compound & symmetry & theory & result \\
\hline
InO$_{6}$Rb$_{3}$Y$_{2}$ & C2/m & r2SCAN & average Bader volume of Rb 22.3 Å³; average Bader volume of Y 12.7 Å³; average Bader volume of In 12.8 Å³; average Bader volume of O 15.6 Å³ \\
InMgRu & Cmcm & r2SCAN & average Bader volume of Mg 6.0 Å³; average Bader volume of Ru 24.8 Å³; average Bader volume of In 21.8 Å³ \\
MoNb$_{3}$ & Fm-3m & r2SCAN & average Bader volume of Nb 16.6 Å³; average Bader volume of Mo 19.4 Å³ \\
AuI$_{4}$KO$_{12}$ & P1 & r2SCAN & average Bader volume of K 19.4 Å³; average Bader volume of Au 19.2 Å³; average Bader volume of I 16.8 Å³; average Bader volume of O 16.0 Å³ \\
Ba$_{2}$CdCl$_{6}$ & P2$_{1}$/c & r²SCAN+rVV10 & average Bader volume of Ba 25.9 Å³; average Bader volume of Cd 15.5 Å³; average Bader volume of Cl 31.1 Å³ \\
KMgS$_{3}$Sc & P2$_{1}$/m & r²SCAN+rVV10 & average Bader volume of K 21.5 Å³; average Bader volume of Mg 5.7 Å³; average Bader volume of Sc 10.5 Å³; average Bader volume of S 34.6 Å³ \\
Br$_{3}$InTl & P2$_{1}$/c & r²SCAN+rVV10 & average Bader volume of Tl 32.8 Å³; average Bader volume of In 23.0 Å³; average Bader volume of Br 39.5 Å³ \\
Ta5Nb6Mo & Cmmm & r2SCAN & average Bader volume of Ta 18.7 Å³; average Bader volume of Nb 16.9 Å³; average Bader volume of Mo 19.1 Å³ \\